First-principles data

We ran r²SCAN on Y2AsO2 (space group Cmce) and found that its E_f is -2.99 eV per atom.
We ran r²SCAN on LiOH (space group R3m) and found that its E_f is -1.59 eV per atom. In the lab, LiOH (P4/nmm) shows a formation enthalpy of -485 kJ/mol (298 K).
When LaIrInGe2 (space group P4/nmm, no. 129) is calculated with r²SCAN, the E_f is -0.71 eV per atom.
When AcPaO4 (space group R-3m, no. 166) is calculated with r2SCAN+rVV10, the E_f is -3.92 eV per atom.